Computed values

PBEsol predicts that the (100) surface of monoclinic Sc8C2N3 (#12) has a work function Φ of 4.26 eV.

r2SCAN predicts that the (11-2) surface of Sr4SnN4 (P21/c) has a surface energy per unit area of 0.87 J/m².

As measured, ZnSnP2 (I-42d) has a formation enthalpy of -86.6 kJ/mol. r2SCAN predicts that chalcopyrite ZnSnP2 (I-42d) has an enthalpy of formation of -0.27 eV atom⁻¹.

r²SCAN+rVV10 predicts that monoclinic Zn3TeSe2 (#9) has a κ_lat along the a axis at 300 K from the phonon Boltzmann equation in r2SCAN of 11.70 W/m-K, a b-axis lattice thermal conductivity at 300 K from the Boltzmann transport equation with r2SCAN of 10.34 W/m-K, a c-axis κ_lat at 300 K from first-principles Boltzmann transport (r²SCAN) of 11.75 W/m-K, a phonon mean free path at 50% cumulative lattice thermal conductivity at 300 K (BTE, r2SCAN) of 137.1 nm, a r2SCAN-BTE orientationally averaged lattice thermal conductivity at 300 K in the isotopically pure limit of 11.60 W/m-K and a four-phonon scattering fraction for heat-carrying modes at 300 K from the Boltzmann transport equation with r2SCAN of 15.0 %.

Boltzmann equation in r²SCAN predicts that monoclinic HgCd2O3 (#12) (temperature: 300) has a mean κ_lat at T = 300 K obtained by solving the phonon Boltzmann equation with r2SCAN force constants of 5.96 W/m-K, a lattice contribution to the thermal conductivity along the least conducting axis at 300 K, calculated by solving the BTE with the r²SCAN functional of 4.58 W/m-K, a max/min LTC anisotropy at 300 K (DFT-r2SCAN + BTE) of 1.75, a mean relative phonon linewidth at 300 K (r2SCAN) of 4.2 % and a relative coherence contribution to the lattice thermal conductivity at 300 K (r2SCAN) of 4.48 %.

r²SCAN+rVV10 gives monoclinic Ca2MgWO6 (#14) an enthalpy of formation of -3.07 eV atom⁻¹.

r²SCAN+rVV10, with independent particles gives monoclinic Ta2VSe6 (#12) an Im(ñ) of the film at 365 nm of 1.16 and a 365 nm refractive index (RI) of the film of 2.85.

HSE06 gives hexagonal Sr3AsP2 (#189) an enthalpy of formation of -1.17 eV atom⁻¹.

r²SCAN+rVV10 gives the (210) surface of orthorhombic ErAsTe (#62) a surface energy per unit area of 0.96 J/m².

r2SCAN gives antiperovskite Sc3PbB a proportion of the positive part of the thermal expansion coefficient α at 300 K cancelled by phonons with Grüneisen parameter γ < 0, from the r2SCAN functional of 0.00 % and an α_V/3 at 300 K (r2SCAN, full QHA) of 9.8 ppm/K.

HSE06 gives orthorhombic ZnSiN2 (Pna21) an electron complexity factor (HSE06) of 1, a minimum eigenvalue of the electron effective mass tensor at the HSE06 level of 0.34 mₑ, a HSE06 conduction-band effective mass in the heavy-mass direction of 0.39 mₑ, a smallest HSE06 direct gap between the first and second conduction bands near the band edge of 1.86 eV, an assured electron complexity factor (HSE06) of 1 and an assured electron density-of-states effective mass (HSE06) of 0.35 mₑ.

r²SCAN with the coupling to phonons gives tetragonal LaNiCuGe2 (#129) a linear specific heat coefficient at the r2SCAN level of 6.22 mJ/(mol K²).